Formula	Symmetry	System	Theory	Remark	Result
V<sub>2</sub>PdS<sub>2</sub>Se<sub>4</sub>	C2/m	-	LDA	-	DOS within ~0.2 eV of E<sub>F</sub> 0.282 states/eV per atom
RuV<sub>7</sub>	I4/mmm	-	HSE12	-	DOS within ~0.2 eV of E<sub>F</sub> 0.750 states/eV per atom
Ru<sub>4</sub>CrTi<sub>3</sub>	P4/mmm	-	HSEsol	-	DOS within ~0.2 eV of E<sub>F</sub> 0.255 states/eV per atom; near-E<sub>F</sub> spin polarization 31.85 %; largest atomic spin magnetic moment 2.929 Bohr magnetons
WTi<sub>2</sub>B<sub>2</sub>	-	(100)-oriented film, about 9 Å thick (on the ordered crystal's own axes)	r2SCAN	-	DOS within ~0.2 eV of E<sub>F</sub> 0.543 states/eV per atom
ZnNiBe<sub>6</sub>	R-3m	(11-20) slab, 7.3 Å film	r²SCAN+rVV10	-	DOS within ~0.2 eV of E<sub>F</sub> 0.254 states/eV per atom
V<sub>2</sub>WO<sub>6</sub>	P4<sub>2</sub>/mnm	(1 0 0) slab, 7.0 Å film	PBEsol	-	DOS within ~0.2 eV of E<sub>F</sub> 0.381 states/eV per atom; near-E<sub>F</sub> spin polarization 66.81 %; largest atomic spin magnetic moment 1.334 Bohr magnetons
In<sub>3</sub>RhIr<sub>2</sub>Mg<sub>3</sub>	P-62m	-	PBEsol	-	DOS within ~0.2 eV of E<sub>F</sub> 0.392 states/eV per atom; G<sub>Hill</sub> 44.29 GPa; polycrystalline Young's modulus (Hill) 118.0 GPa; elastic constant C<sub>11</sub> 202.3 GPa; elastic constant C<sub>12</sub> 115.5 GPa; elastic constant C<sub>13</sub> 73.54 GPa
ZnIr<sub>3</sub>	P-6m2	-	r2SCAN	-	DOS within ~0.2 eV of E<sub>F</sub> 0.863 states/eV per atom; average band velocity magnitude at E<sub>F</sub> 4.294 10⁵ m/s
AgNi<sub>2</sub>La<sub>2</sub>	P4/mbm	(1 0 1) slab, 6.8 Å film	HSE06	-	DOS within ~0.2 eV of E<sub>F</sub> 0.575 states/eV per atom
SnPd<sub>6</sub>La<sub>2</sub>	P-3m1	(10-11) slab, 7.7 Å film	optB86b-vdW	-	DOS within ~0.2 eV of E<sub>F</sub> 0.446 states/eV per atom
PdScY	P-62m	(10-10) slab, 6.1 Å film	r²SCAN+SOC	-	DOS within ~0.2 eV of E<sub>F</sub> 1.569 states/eV per atom
Mo<sub>4</sub>TaS<sub>10</sub>	Cm	ultrathin sheet, 1 layer	SG4	-	DOS within ~0.2 eV of E<sub>F</sub> 0.246 states/eV per atom
HgTm	Pm-3m	(1 1 0) slab, 5.2 Å film	r2SCAN	doubtful: the cells may be in different spin or electronic states, so their differences needn't come from the stated change	DOS within ~0.2 eV of E<sub>F</sub> 1.833 states/eV per atom; near-E<sub>F</sub> spin polarization -62.44 %
Ag<sub>4</sub>Pd<sub>2</sub>Ba	I4/mmm	(1 0 0) slab, 10.5 Å film	SG4	-	DOS within ~0.2 eV of E<sub>F</sub> 0.372 states/eV per atom
IrBaGe	P2<sub>1</sub>3	(0 0 1) slab, 6.7 Å film	vdW-DF	-	DOS within ~0.2 eV of E<sub>F</sub> 0.434 states/eV per atom
Pt	-	(111)-oriented film, about 9 Å thick, with Ni for the outermost Pt	HISS	doubtful: the cells may be in different spin or electronic states, so their differences needn't come from the stated change	DOS within ~0.2 eV of E<sub>F</sub> 0.373 states/eV per atom; near-E<sub>F</sub> spin polarization -15.41 %; largest atomic spin magnetic moment 0.981 Bohr magnetons
FeLa<sub>2</sub>Ge<sub>4</sub>	Amm2	(0 1 0) slab, 8.7 Å film	HSE06	-	DOS within ~0.2 eV of E<sub>F</sub> 0.310 states/eV per atom; near-E<sub>F</sub> spin polarization 7.32 %; largest atomic spin magnetic moment 2.599 Bohr magnetons
SnAg<sub>4</sub>Pd	C2/m	(0 1 0) slab, 8.5 Å film	HSE06	-	DOS within ~0.2 eV of E<sub>F</sub> 0.244 states/eV per atom
MgZn2	C2/c	(001) surface, 7.2 Å film	r2SCAN	-	DOS within ~0.2 eV of E<sub>F</sub> 0.300 states/eV per atom
Ni<sub>3</sub>Fe<sub>2</sub>Mn<sub>5</sub>	Cmmm	(1 1 0) slab, 9.3 Å film	HSE06	-	DOS within ~0.2 eV of E<sub>F</sub> 0.134 states/eV per atom; near-E<sub>F</sub> spin polarization 54.49 %; largest atomic spin magnetic moment 4.151 Bohr magnetons
Pd<sub>4</sub>Rh	R-3m	(10-11) slab, 7.1 Å film	GAM	doubtful: the average over energy may be far from the value at the Fermi level itself, and can even change the other way	DOS within ~0.2 eV of E<sub>F</sub> 2.042 states/eV per atom
AuPt<sub>2</sub>Ca<sub>3</sub>	Cmmm	(1 0 0) slab, 9.8 Å film	v2-sregTM	-	DOS within ~0.2 eV of E<sub>F</sub> 0.314 states/eV per atom
CoRh	P4/mmm	-	LDA	-	DOS within ~0.2 eV of E<sub>F</sub> 1.790 states/eV per atom; average band velocity magnitude at E<sub>F</sub> 3.247 10⁵ m/s; near-E<sub>F</sub> spin polarization -2.96 %; largest atomic spin magnetic moment 1.250 Bohr magnetons
RhCr<sub>8</sub>	I4/mmm	(1 0 1) slab, 10.8 Å film	LDA	-	DOS within ~0.2 eV of E<sub>F</sub> 1.167 states/eV per atom
Ta<sub>4</sub>N<sub>5</sub>	-	(100)-oriented film, about 14 Å thick, with O for the outermost N	PBEsol	-	DOS within ~0.2 eV of E<sub>F</sub> 0.336 states/eV per atom
GaBa<sub>4</sub>	I4/m	(1 0 1) slab, 11.6 Å film	PBEsol	-	DOS within ~0.2 eV of E<sub>F</sub> 1.240 states/eV per atom
Ga<sub>2</sub>Ag<sub>7</sub>Au<sub>2</sub>	C2/m	(1 1 0) slab, 9.3 Å film	OFR2	-	DOS within ~0.2 eV of E<sub>F</sub> 0.354 states/eV per atom
Sn<sub>2</sub>Ge<sub>3</sub>C	P3m1	-	r2SCAN	-	DOS within ~0.2 eV of E<sub>F</sub> 0.094 states/eV per atom
AlZnAu<sub>2</sub>Mg	P3m1	(11-20) slab, 8.9 Å film	PBEsol	doubtful	DOS within ~0.2 eV of E<sub>F</sub> 0.286 states/eV per atom
TiV2C2	Immm	(010) surface, 8.0 Å film	r2SCAN	-	DOS within ~0.2 eV of E<sub>F</sub> 0.533 states/eV per atom
AlPtSc	Pnma	(0 0 1) slab, 3.8 Å film	PBEsol	-	DOS within ~0.2 eV of E<sub>F</sub> 0.780 states/eV per atom
Ti2NbRu3	-	(110) film, about 9 Å thick ({110} on the underlying cubic axes), with Al for the outermost Ru	PBEsol	-	DOS within ~0.2 eV of E<sub>F</sub> 0.604 states/eV per atom